Q: What does HSE06 with r2SCAN's spin-orbit shift give for monolayer ZrS3 stacked on monolayer Cu2WS4?
A: The theoretical band gap of Cu2WS4 is 2.485 eV and the theoretical band gap of ZrS3 is 2.013 eV.

Q: What does r2SCAN+rVV10 give for BaNbO3(100) on top of ZrSiO4(110)?
A: The smallest cross-interface atomic separation is 2.10 angstrom and the interface dipole barrier is -1.54 eV.

Task: estimate the r2SCAN+rVV10 result for ZnGa2O4(111) on top of CuInO2(01-12).
Answer: ideal work of separation (W_sep) 1.59 J/m², smallest cross-interface atomic separation 1.83 angstrom and interface dipole barrier -1.37 eV

Q: What does r2SCAN meta-GGA give for Pb substituting for Ge or Si at the Si/Si0.75Ge0.25(001) interface (impurity sheet density 1.66×10¹⁴ cm⁻²) (remark: the alloy is an ordered stand-in)?
A: The impurity segregation energy (interface minus bulk Si0.75Ge0.25) is -0.02 eV, the segregation energy relative to bulk silicon is -0.03 eV, the partitioning energy (bulk Si minus bulk Si0.75Ge0.25) is 0.01 eV and the change in band lineup (Si minus Si0.75Ge0.25) is 0.00 eV.

Task: estimate the r2SCAN+rVV10 with HSE06 band edges result for Co(0001) on Sn-ended SrSnO3(010) (orthorhombic perovskite structure).
Answer: Φ_Bn 1.17 eV

Task: estimate the a dielectric-dependent hybrid+SOC result for a β-In0.5Al0.5GaO3/β-Ga1.75Al0.25O3 heterostructure on a (010) β-Ga1.75Al0.25O3 substrate (remark: this method failed a lab check: barrier for holes).
Answer: valence-band edge of β-In0.5Al0.5GaO3 above that of β-Ga1.75Al0.25O3 0.227 eV

Task: estimate the r2SCAN+rVV10 result for SrPd2(100) on top of SnO(001) (remark: this method failed a lab check: work of separation).
Answer: ideal work of separation (W_sep) 1.49 J/m²

Q: What does r2SCAN+rVV10 give for monolayer WSSe (Se side down) in contact with Ru(10-10)?
A: The unrelaxed work of separation W_sep is 1.281 J/m², the vertical separation d_z at the interface is 2.344 angstrom, the WF of the contact is 4.850 eV and the vacuum level with the sheet relative to that without it is 0.114 eV.

Task: estimate the r2SCAN+rVV10 result for BiS2(10-1) on top of SrHfO3(010).
Answer: ideal work of separation (W_sep) 0.91 J/m², smallest cross-interface atomic separation 2.24 angstrom and interface dipole barrier 1.27 eV

Task: estimate the r2SCAN+rVV10 result for Hf2Te(100) on top of Y2Ti2O7(110) (remark: this method failed a lab check: work of separation).
Answer: ideal work of separation (W_sep) 1.39 J/m²

Task: estimate the r2SCAN+rVV10 with HSE06 band edges result for monolayer PtSSe stacked on monolayer W0.25Mo0.75Te2 (remark: this method failed a lab check: barrier for holes).
Answer: valence-band edge of W0.25Mo0.75Te2 above that of PtSSe 0.986 eV

Q: What does r2SCAN+rVV10 give for BaZrO3(100) on top of VN(100) (remark: carriers leaked into the film; it rests on a soft mode; this method missed its lab check)?
A: The out-of-plane static ε_r of the film is 48.9.